DFT results

We ran r²SCAN on Si substituting for Ni at the Σ9 (221)[1-10] symmetric tilt grain boundary in CsCl-type NiAl (solute on the roomiest Ni site, 0.74 nm² of boundary per solute atom) (remark: not checked against measurements) and found that its E_seg relative to a substitutional site in bulk NiAl (negative if bound) is -0.99 eV.